Simulation summary

Calculations on GaZnLuO4 (space group P21/m) with r2SCAN yield a calculated energy gap of 2.57 eV.